DFT results

| Formula | Space group | Theory | Conduction-band effective mass [m_0] |
|---|---|---|---|
| AsInS₄ | I4̄, tetragonal | hybrid DFT (HSE06) | 0.92 |